Computed values

IrO(acac)* → Ir(acac)* + O* on the Ir(211) surface, acac: acetylacetonate by rev-vdW-DF2 (remark: the barrier may be too low, as DFT didn't follow the whole path) => Ir-O distance in the transition state (breaking bond) 3.05 Å, magnitude of the transition state's imaginary frequency (rigid slab) 147 cm-1, net Bader charge on the adsorbate in the transition state -1.09 e, zero-point correction to the forward barrier -0.02 eV